Within DD-RSH-CAM, Mg1 S1 (space group P4₂/mnm, No. 136) is found to have a theoretical electronic band gap of 5.64 eV.
Within r2SCAN+rVV10, Cl4 O1 Re1 (space group I4, No. 79) is found to have a G of 8 GPa and a modulus of elasticity in tension of 21 GPa.
Within r2SCAN+rVV10, Ge1 Se3 (space group P2₁/c, No. 14) is found to have a ΔE_f of -0.17 eV atom⁻¹.
Y2MoN3 (space group C2/m) was studied in r²SCAN, where its V/N equals 12.9 A^3/atom.
Within r2SCAN+rVV10, Cu2AgP2 (space group P-1) is found to have a V/N of 15.6 A^3/atom.
S4 Sn1 Zr1 (space group P2₁/m, No. 11) was studied in r2SCAN+rVV10, where its density equals 3.73 g/cm^3, its signed distance to the hull of all other phases (positive above) equals 70 meV atom⁻¹ and its cohesion energy equals 4.71 eV atom⁻¹.
Fe1 Lu1 Mn2 O9 Sr2 (space group P2₁/c, No. 14) was studied in r2SCAN+U, where its density equals 6.58 g/cm^3 and its signed distance to the hull of all other phases (positive above) equals 29 meV atom⁻¹.
Within r²SCAN, FePd3Ga4 (space group R3) (remark: the magnetic order is undecided) is found to have a max. atomic moment of 2.44 μB, a spontaneous magnetization of 0.00 T, an absolute value of the spin polarization at E_F of 0.00 % and an energy gain of the FM state over the most stable alternative spin configuration of -2 meV per magnetic atom.
Within r2SCAN+U+rVV10, Cl6 Fr4 Mn1 (space group R3̄c, No. 167) is found to have a density of 4.82 g/cm^3 and a signed distance to the hull of all other phases (positive above) of 26 meV atom⁻¹.
Mn2 V5 Zn3 (space group P6/mmm, No. 191) was studied in r²SCAN, where its ΔE_f equals 0.06 eV atom⁻¹.
Ni1 S2 (space group Pnnm, No. 58) (double counting: fixed, kelvin: 600) was studied in PBEsol+DMFT at 600 K with a fixed double counting, where its smaller of the magnetic-ion shares of the valence and conduction band edge states in DMFT, taken as 0 when no gap exists or a wide band sets it equals 0.00 %.
S6 Sb2 Si1 (space group Fdd2, No. 43) was studied in r²SCAN, where its theoretical lowest direct bandgap equals 2.63 eV.
Within r2SCAN+U, VO2 (space group Pmn21) is found to have a max. atomic moment of 0.82 μB, a spontaneous magnetization of 0.39 T and an energy gain of the FM state over the most stable alternative spin configuration of 4 meV per magnetic atom.
Ba2CaMnSe4 (space group P21/m) was studied in r²SCAN, where its max. atomic moment equals 4.20 μB, its spontaneous magnetization equals 0.00 T and its energy gain of the FM state over the most stable alternative spin configuration equals -41 meV per magnetic atom.
Cu6 O8 Sn1 (space group Fm3̄m, No. 225) was studied in r2SCAN+U, where its magnetic moment equals 0.00 μB per atom.
Within r2SCAN+U, B12 Cu6 O25 (space group C2, No. 5) (remark: the magnetic order is undecided) is found to have a max. atomic moment of 1.28 μB, a spontaneous magnetization of 0.06 T and an energy gain of the FM state over the most stable alternative spin configuration of -4 meV per magnetic atom.